First-principles data

IrSF [P3m1] was studied in SevenNet-l3i5+D3(BJ) (machine-learned potential), where its second-order elastic constant C$_{44}$ equals 7.43 GPa and its Poisson's ratio (Voigt–Reuss–Hill average) equals 0.378. Neutral antimony on the sulfur site in cubic Pd$_{3}$Sb$_{2}$S$_{2}$ [I2$_{1}$3, #199] (supercell of 28 atoms) was studied in rSCAN, where its DOS near E$_{F}$ (about ±0.4 eV) equals 0.333 states/eV per atom. A potassium substitutional on rubidium in vacancy-ordered double perovskite rubidium chloroplatinate (on 1 of 8 sublattice sites) was studied in HSE (remark: doubtful: it includes the strain energy of another functional's geometry), where its energy of substitution equals 0.1 eV. The (11$\bar{2}$0) surface plane of rhombohedral Ba$_{2}$ZnAl [R3m, #160] (film thickness 8.9 Å) was studied in GGA-PBEsol, where its work function Φ equals 2.7 eV.